Simulation summary

Formula & Space group & Method & Volume [Å³/atom] \\
\hline
Ir$_3$ZnGa$_2$ & P4/mmm & MACE-MPA-0 (machine-learned potential) & 14.1 \\
Ca$_2$Cu$_2$SbAs & Imma & r²SCAN & 21.2 \\